DFT results

[PBEsol] ordered In₀.₇₅Ga₀.₂₅P [R3m, no. 160], (11-20)-oriented surface, film 8.2 angstroms in thickness: mean distance to the nearest neighbour = 2.453 Å, distance between the film's outermost nuclei = 6.792 Å, shortest distance between two atoms = 2.320 Å
[r2SCAN] alpha-WB [I41/amd], (110) surface, 4.4 Å film: mean distance to the nearest neighbour = 2.035 Å, distance between the film's outermost nuclei = 2.764 Å, shortest distance between two atoms = 1.792 Å
[PBE] MnFeTe2 [P-3m1], (11-20) surface, 8.3 Å film: mean distance to the nearest neighbour = 2.661 Å, distance between the film's outermost nuclei = 7.118 Å, shortest distance between two atoms = 2.648 Å
[PBEsol] FeNi [Pmmn, no. 59], (100)-oriented surface, film 3.8 angstroms in thickness: mean distance to the nearest neighbour = 2.355 Å, distance between the film's outermost nuclei = 2.362 Å, shortest distance between two atoms = 2.311 Å